DFT results

Compound & Space group & Case & Theory & Remark & Result \\
\hline
ordered Mg$_{0.5}$Zn$_{0.5}$O & Pmc2$_{1}$ & Au$_{\mathrm{i}}$, alloy with an ordered atomic arrangement & r²SCAN & - & QTAIM charge of the Au atom with the defect in the +2 charge state 0.55 e; QTAIM charge of the Au atom with the defect in the +1 charge state 0.22 e \\
ordered Sc$_{0.125}$Al$_{0.875}$N & Cm & Au$_{\mathrm{Al}}$, ordered alloy, Wyckoff position 2a, coordinated by 4 N at an average distance of 1.91 Å & r²SCAN & this charge state isn't settled & QTAIM charge of the Au atom with the defect in the +2 charge state 0.85 e; QTAIM charge of the Au atom with the defect in the 0 charge state 0.48 e \\